Calculated properties

[r²SCAN] CaGa2(SeO3)4 (P-1): elastic constant C45 = 8.0 GPa, elastic constant C46 = -0.8 GPa, elastic constant C56 = 6.1 GPa